DFT results

Crystal & Symmetry & Method & Remark & ΔHf [eV per atom] \\
\hline
trigonal In2Mg2O5 & P-3m1, trigonal & rev-vdW-DF2 & - & -2.10 \\
tetragonal MgPt5Al2 & I4/mmm, tetragonal & PBEsol & - & -0.86 \\
trigonal Ti2MoS4Se2 & P3m1, trigonal & r2SCAN+rVV10 & - & -1.19 \\
monoclinic MoNbAs3 & C2/m, monoclinic & PET-OMAD-S (machine-learned potential) & - & -0.36 \\
hexagonal Cu10AlPt & P-62m, hexagonal & r2SCAN & - & -0.11 \\
rhombohedral GdOH & R-3m, rhombohedral & PBEsol & - & -2.31 \\
hexagonal Pd2Ge & P6_3/mmc, hexagonal & r2SCAN & - & -0.38 \\
Sr2Au2InGa5 & C2 & HSE06 & - & -0.53 \\
tetragonal CrCo5 & P4/mmm, tetragonal & MACE-MPA-0 (machine-learned potential) & - & 0.05 \\
tetragonal Au2AgZn & P4/mmm, tetragonal & r2SCAN & - & -0.16 \\
tetragonal Ta4CoFe3 & P4/mmm, tetragonal & PET-OMat-S (machine-learned potential) & - & -0.15 \\
monoclinic Ti2S3Se & Pm, monoclinic & PET-OMAD-S (machine-learned potential) & doubtful: it includes the strain energy of another functional's geometry & -1.31 \\
cubic Hf3NbN & Pm-3m, cubic & PBEsol & - & -0.79 \\
tetragonal ScAgSe2 & P-42_1m, tetragonal & MS-B86bl & doubtful: it includes the strain energy of another functional's geometry & -1.06 \\
monoclinic C10H4Br2N4S4 & P2_1/c, monoclinic & rVV10 & - & 0.11 \\
rhombohedral V2Se3 & R-3, rhombohedral & PET-OMat-S (machine-learned potential) & - & -0.68 \\
orthorhombic PbCdSe2 & Amm2, orthorhombic & r2SCAN+rVV10 & - & -0.52 \\
WRh4 & I4/m & r2SCAN & - & -0.14 \\
tetragonal InGaSe2 & P4_2/m, tetragonal & HSE06 & - & -0.48 \\
Cd2SeTe & P3m1 & RPA@r2SCAN & - & -0.61 \\
tetragonal CdSn4S5 & I4/mmm, tetragonal & r2SCAN & - & -0.46 \\
monoclinic WTaMoNi5 & Cm, monoclinic & r2SCAN & - & 0.02 \\
monoclinic AgCd2GaSe4 & Pm, monoclinic & r2SCAN & - & -0.57 \\
tetragonal Nb2MnAu9 & P4/mmm, tetragonal & PBEsol & - & 0.13 \\
tetragonal SnGe3 & P-4m2, tetragonal & r2SCAN & - & 0.05 \\
orthorhombic InAl3Se2Te4 & Imm2, orthorhombic & PBEsol & - & -0.19 \\
trigonal HgAsP & P3m1, trigonal & PBEsol & - & 0.09 \\
tetragonal HfHgGa2 & P4/mmm, tetragonal & LDA & - & -0.33 \\
monoclinic CaCuSbTe3 & P2_1/m, monoclinic & r2SCAN & - & -0.64 \\
orthorhombic TaAu5 & Cmmm, orthorhombic & r2SCAN & - & 0.07 \\
monoclinic Sr6As3P & Cm, monoclinic & PBEsol & - & -1.08 \\
Ga2Al4P5As & Cm & PET-OMAD-S+D3(BJ) (machine-learned potential) & - & -0.44 \\